TiSi2 (#63), P(Si) defect, 4c silicon site, first neighbor another silicon atom 2.38 Å away; RPBE + defect scattering theory (remark: not checked against measurements); residual resistivity in the dilute limit (averaged over directions): 3.18 μΩ cm per at.%